According to PBEsol+DMFT, half-Heusler IrNbGe (space group F-43m, cubic) has a largest lasting moment of a d shell in the paramagnet of 0.026 μB and a largest instantaneous moment of a d shell of 1.680 μB.
At the r2SCAN meta-GGA level, dititanium monoxide (space group P4_2/mnm, tetragonal) (on the lattice of Zr2O) shows a resistivity times mean free path, ρλ (along c) of 13.88 10⁻¹⁶ Ω m².